Simulation summary

| formula | space group | functional | result |
|---|---|---|---|
| orthorhombic barium ferrate (BaFeO4) | Pnma | r2SCAN+U shifted to the HSE06 gap | refractive index at 589 nm (along a) 2.28; refractive index at 589 nm (along b) 2.19; refractive index at 589 nm (along c) 2.20 |
| Rb2TiPoS2 | Cmcm | r2SCAN+rVV10 shifted to the HSE06 gap | refractive index at 589 nm (along a) 2.47; refractive index at 589 nm (along b) 3.63; refractive index at 589 nm (along c) 4.67 |
| tetragonal Li2CePrO2Se2 | P4mm | r2SCAN shifted to the HSE06 gap | refractive index at 589 nm (across c) 2.18; refractive index at 589 nm (along c) 2.12 |
| orthorhombic Y2UPuO8 | Pmmm | r2SCAN shifted to the HSE06 gap | refractive index at 589 nm (along a) 2.38; refractive index at 589 nm (along b) 2.24; refractive index at 589 nm (along c) 2.44 |